First-principles data

La<sub>2</sub>ZnPtO<sub>6</sub> (lanthanum zinc platinum oxide) in C2/m was studied in DFT (r2SCAN), where its formation energy equals -2.4 eV per atom. intermetallic SrCa<sub>8</sub>Ag<sub>6</sub> in R-3 was studied in DFT (r2SCAN), where its formation energy equals -0.2 eV per atom.